Computed values

At the LDA level, CdCN2(10-10) surface [R-3m] (slab thickness = 6.1 Å) shows a surface formation energy of 0.86 J m⁻².
At the r2SCAN level, Zr6CN2(10-10) surface [P-31m] (slab thickness = 14.7 Å) shows a surface formation energy of 1.99 J m⁻².
At the r2SCAN level, AuTaHf(100) surface [P4/nmm] (slab thickness = 10.3 Å) shows a surface formation energy of 2.28 J m⁻².
At the HSE06 level, Ru2Y3Ge4(010) surface [C2/m] (slab thickness = 4.3 Å) (remark: doubtful: it includes the strain energy of another functional's geometry) shows a surface formation energy of 1.57 J m⁻².